Q: What does r²SCAN give for Hf3Zr3Os4Hg3 intermetallic (I4mm)?
A: The density is 14.67 g/cm³, the energy above competing phases is 24 meV/atom, the cohesive energy is 5.89 eV/atom and the states at Fermi level is 0.44 per eV per atom.

Task: estimate the r²SCAN result for the indium zirconium sulfide InZr3S6 (P-31m).
Answer: bulk modulus 29 GPa

Q: What does r²SCAN give for Re2ZnAl intermetallic (P4mm)?
A: The shear modulus is 120 GPa and the Young's modulus is 303 GPa.

Task: estimate the r2SCAN+rVV10 result for SiS (Cmcm).
Answer: formation energy -0.49 eV per atom